DFT results

Within r²SCAN ΔSCF on r²SCAN+rVV10 geometries, a surface Pd atom (bonded to 9 Pd, and to Hf of the adsorbate; level with the adsorbate-free surface's top heavy atom; one of 3 alike) beside intact adsorbed HfCl4 on uncovered (111) face of palladium (coverage 0.95 per nm²) (remark: its lab check passed, but had no case like this) is found to have a core-level Pd 3d5/2 binding energy (from the Fermi level, calibrated to one measured line) of 335.28 eV, a core-level Pd 3d5/2 binding-energy shift (relative to the substrate's own line) of 0.19 eV, an initial-state part of the Pd 3d5/2 shift (relative to the substrate's own line) of -0.26 eV and a final-state (screening) part of the Pd 3d5/2 shift (relative to the substrate's own line) of 0.45 eV.